First-principles data

Compound; Case; Theory; Remark; Result
a 5-atom Au cluster on monolayer WS2; lowest heaped or upright form; r2SCAN+rVV10; -; "d_min(Au-Au) in the cluster 2.63 Å; d_min(S_surf) 2.34 Å; qB(cluster) 0.01 e; net spin magnetisation of the cluster by Hirshfeld partitioning 0.7 μ_B; adhesion energy relative to the free cluster frozen in its supported geometry (positive = bound) 2.21 eV"
6-atom Au cluster on CH₃-terminated Si(111), with one CH₃ per top-layer Si atom; minimum-energy piled-up or vertical arrangement; r2SCAN+rVV10; -; "d_min(Au-Au) in the cluster 2.59 Å; d_min(H_surf) 2.49 Å; qB(cluster) -0.08 e; net spin magnetisation of the cluster by Hirshfeld partitioning 0.0 μ_B; adhesion energy relative to the free cluster frozen in its supported geometry (positive = bound) 0.90 eV"
adsorbed Au cluster of size n = 6 on Mo(110); minimum-energy piled-up or vertical arrangement; r2SCAN+rVV10; -; "d_min(Au-Au) in the cluster 2.68 Å; d_min(Mo_surf) 2.67 Å; qB(cluster) -2.54 e; net spin magnetisation of the cluster by Hirshfeld partitioning 0.0 μ_B; adhesion energy relative to the free cluster frozen in its supported geometry (positive = bound) 14.51 eV"
adsorbed Au cluster of size n = 6 on Cu(111); minimum-energy piled-up or vertical arrangement; r2SCAN+rVV10; -; "d_min(Au-Au) in the cluster 2.71 Å; d_min(Cu_surf) 2.47 Å; qB(cluster) -1.17 e; net spin magnetisation of the cluster by Hirshfeld partitioning 0.0 μ_B; adhesion energy relative to the free cluster frozen in its supported geometry (positive = bound) 10.14 eV"
Au_3 cluster on the clean TiN(100) surface; minimum-energy piled-up or vertical arrangement; r2SCAN+rVV10; -; "d_min(Au-Au) in the cluster 2.50 Å; d_min(N_surf) 2.10 Å; qB(cluster) -0.80 e; net spin magnetisation of the cluster by Hirshfeld partitioning 0.0 μ_B; adhesion energy relative to the free cluster frozen in its supported geometry (positive = bound) 4.25 eV"
adsorbed Au cluster of size n = 4 on Ag(111); minimum-energy piled-up or vertical arrangement; r2SCAN+rVV10; -; "d_min(Au-Au) in the cluster 2.69 Å; d_min(Ag_surf) 2.71 Å; qB(cluster) -0.70 e; net spin magnetisation of the cluster by Hirshfeld partitioning 0.0 μ_B; adhesion energy relative to the free cluster frozen in its supported geometry (positive = bound) 7.15 eV"
4-atom gold cluster supported on the bare (10-10) surface of wurtzite ZnO; minimum-energy piled-up or vertical arrangement; r2SCAN+rVV10; -; "d_min(Au-Au) in the cluster 2.51 Å; d_min(O_surf) 2.06 Å; qB(cluster) -0.11 e; net spin magnetisation of the cluster by Hirshfeld partitioning 0.0 μ_B; adhesion energy relative to the free cluster frozen in its supported geometry (positive = bound) 4.33 eV"
adsorbed gold cluster of 5 atoms on graphene; lowest-energy structure lying parallel to the surface; r2SCAN+rVV10; -; "d_min(Au-Au) in the cluster 2.59 Å; d_min(C_surf) 3.40 Å; qB(cluster) 0.00 e; net spin magnetisation of the cluster by Hirshfeld partitioning 0.8 μ_B; adhesion energy relative to the free cluster frozen in its supported geometry (positive = bound) 1.02 eV"
a 3-atom Au cluster on θ-TaN(0001), with a full layer of NH in the places of the next N; lowest heaped or upright form; PBEsol; an idealized termination; "d_min(Au-Au) in the cluster 2.56 Å; d_min(N_surf) 2.10 Å; qB(cluster) -0.19 e; net spin magnetisation of the cluster by Hirshfeld partitioning 0.0 μ_B; adhesion energy relative to the free cluster frozen in its supported geometry (positive = bound) 1.79 eV"
gold cluster (n = 2) on a bare alpha-phase Al₂O₃(0001) substrate; minimum-energy piled-up or vertical arrangement; r2SCAN+rVV10; -; "d_min(Au-Au) in the cluster 2.47 Å; d_min(O_surf) 2.17 Å; qB(cluster) -0.18 e; net spin magnetisation of the cluster by Hirshfeld partitioning 0.0 μ_B; adhesion energy relative to the free cluster frozen in its supported geometry (positive = bound) 1.76 eV"
a 3-atom Au cluster on 4H-SiC(0001), with one H on each top Si atom; lowest form found, including any reaction with the surface; r2SCAN+rVV10; it reacts with the surface, and a lower structure may well be missing; "d_min(Au-Au) in the cluster 2.64 Å; d_min(H_surf) 1.68 Å; qB(cluster) -0.71 e; net spin magnetisation of the cluster by Hirshfeld partitioning 0.5 μ_B; adhesion energy relative to the free cluster frozen in its supported geometry (positive = bound) 3.11 eV"
a 6-atom Au cluster on a free monolayer of MoS2, with one top S in 16 missing; lowest flat-lying form; r2SCAN+rVV10; the flat form isn't level; "d_min(Au-Au) in the cluster 2.64 Å; d_min(S_surf) 2.41 Å; qB(cluster) 0.08 e; net spin magnetisation of the cluster by Hirshfeld partitioning 0.0 μ_B; adhesion energy relative to the free cluster frozen in its supported geometry (positive = bound) 2.79 eV"
adsorbed Au cluster of size n = 5 on W(110); minimum-energy piled-up or vertical arrangement; r2SCAN+rVV10; -; "d_min(Au-Au) in the cluster 2.69 Å; d_min(W_surf) 2.69 Å; qB(cluster) -2.10 e; net spin magnetisation of the cluster by Hirshfeld partitioning 0.0 μ_B; adhesion energy relative to the free cluster frozen in its supported geometry (positive = bound) 13.09 eV"
a 3-atom Au cluster on bare TiC(100); lowest flat-lying form; r2SCAN+rVV10; -; "d_min(Au-Au) in the cluster 2.74 Å; d_min(C_surf) 2.07 Å; qB(cluster) -0.46 e; net spin magnetisation of the cluster by Hirshfeld partitioning 0.0 μ_B; adhesion energy relative to the free cluster frozen in its supported geometry (positive = bound) 4.97 eV"
6-atom Au cluster on α-SiO₂(101) (cristobalite) with a surface F density of 4.9 nm⁻²; minimum-energy piled-up or vertical arrangement; r2SCAN+rVV10; -; "d_min(Au-Au) in the cluster 2.59 Å; d_min(F_surf) 2.86 Å; qB(cluster) 0.08 e; net spin magnetisation of the cluster by Hirshfeld partitioning 0.0 μ_B; adhesion energy relative to the free cluster frozen in its supported geometry (positive = bound) 0.84 eV"
Au 3-mer on clean Ge(100) reconstructed p(2×2) with buckled dimers; lowest-energy structure lying parallel to the surface; r2SCAN+rVV10; may include a change of the surface itself; "d_min(Au-Au) in the cluster 2.69 Å; d_min(Ge_surf) 2.39 Å; qB(cluster) -0.77 e; net spin magnetisation of the cluster by Hirshfeld partitioning 0.0 μ_B; adhesion energy relative to the free cluster frozen in its supported geometry (positive = bound) 6.16 eV"